## Si(CH₃)₃(OC(CF₃)(CHC(CF₃)(O))) adsorbate on the (111) surface of copper
rev-vdW-DF2 results
r_max(C–F), adsorbate-internal bonds: 1.37 Å

## SiH₃OC(CF₃)(CHC(CF₃)(O)) on Rh(211)
rev-vdW-DF2 results
remark: some starts fell apart, so it may be short-lived
r_max(C–F), adsorbate-internal bonds: 1.37 Å